First-principles data

compound & system & method & remark & penetration barrier through the adlayer, relative to the gas-phase molecule [eV] \\
\hline
Al(CH$_{3}$)$_{3}$ adsorbed on the Mo(110) surface precovered with 7.1 × 10^14 CH$_{3}$/cm² & slab area 1.12 × 10⁻¹⁴ cm² per cell & r²SCAN+rVV10//rev-vdW-DF2 & a rough estimate, and no saddle; the path's top lies elsewhere & 0.23 \\
Si$_{3}$H$_{8}$ adsorbed on Si-terminated TaSi$_{2}$(10$\bar{1}$2) precovered with 9.2 Cl per nm² & slab area 1.53 × 10⁻¹⁴ cm² per cell & r²SCAN+rVV10//rev-vdW-DF2 & may include a further rebuilding of the surface; the layer is metastable; a rough estimate, and no saddle; the path's top lies elsewhere & 1.55 \\
SiH$_{4}$ adsorbate on a C54-type TiSi$_{2}$(111) slab with Si termination and 4.4 preadsorbed CH$_{3}$CH(CH$_{3}$)O per nm² & slab area 1.36 × 10⁻¹⁴ cm² per cell & RPBE//rev-vdW-DF2 & the search may have missed a lower arrangement of the layer; a rough estimate, and no saddle & 1.08 \\